Calculated properties

1. Sn4As3P [Pm-3m]: TM heat of formation -0.1 eV atom⁻¹
2. CoCrLi₂O₄ [C2/m]: WC (remark: doubtful: it includes the strain energy of another functional's geometry) heat of formation -1.9 eV atom⁻¹
3. GaInPt [P4/nmm]: PET-OMat-S (machine-learned potential) heat of formation -0.5 eV atom⁻¹
4. GaPdZr [P6₃/mmc]: PBEsol heat of formation -0.8 eV atom⁻¹
5. MgCo2Ge [P4/mmm]: RPA@r2SCAN (remark: doubtful: it includes the strain energy of another functional's geometry) heat of formation 0.0 eV atom⁻¹
6. PdW₄ [Fmmm]: MACE-MPA-0 (machine-learned potential) heat of formation 0.1 eV atom⁻¹
7. C₆H₂Cl₄ [P2₁/c]: LDA heat of formation -0.1 eV atom⁻¹
8. CuIr₃La₄ [Pmm2]: PBEsol heat of formation -0.5 eV atom⁻¹
9. CoFeInTi [F4̄3m]: AM05 heat of formation -0.2 eV atom⁻¹
10. Au₂Co₅FeN₂ [I4/mmm]: PET-OMat-S (machine-learned potential) heat of formation 0.0 eV atom⁻¹
11. ordered Mg₀.₅Zn₀.₅Ag [P4/mmm]: HSE06 heat of formation -0.1 eV atom⁻¹
12. BaNO₂Ta [P4/mmm]: SevenNet-l3i5 (machine-learned potential) heat of formation -2.3 eV atom⁻¹
13. Nb₅Pt [C2/m]: PBEsol heat of formation -0.2 eV atom⁻¹
14. BaCs₂Pb₂Te₄ [C2/m]: MACE-MPA-0+D3(BJ) (machine-learned potential) heat of formation -0.9 eV atom⁻¹
15. HgIn2Se4 [I-4]: WC (remark: doubtful: it includes the strain energy of another functional's geometry) heat of formation -0.4 eV atom⁻¹
16. ZnTl3AsSe4 [P1]: LDA (remark: doubtful: it includes the strain energy of another functional's geometry) heat of formation -0.2 eV atom⁻¹
17. AlAs₂Ga₂P [P3m1]: PBEsol+D3 (remark: doubtful: it includes the strain energy of another functional's geometry) heat of formation -0.4 eV atom⁻¹
18. ordered BeAg₂Si₀.₅Ge₀.₅S₄ [Amm2]: MS1 heat of formation -0.5 eV atom⁻¹
19. Au₃Mg₄Sb [I4/mmm]: r2SCAN heat of formation -0.5 eV atom⁻¹
20. Co₂₀FeMnPt₂ [Amm2]: SevenNet-0 (machine-learned potential) heat of formation 0.0 eV atom⁻¹
21. CTa₂Zn [R3̄m]: TM heat of formation -0.4 eV atom⁻¹
22. Ge₄MnNi₃Y₂ [P4̄m2]: r2SCAN (remark: doubtful) heat of formation -0.7 eV atom⁻¹
23. Co₃P [I4̄]: HSE06 (remark: doubtful: it includes the strain energy of another functional's geometry) heat of formation -0.3 eV atom⁻¹
24. AlLiO₆PbSn [R3]: LDA heat of formation -2.2 eV atom⁻¹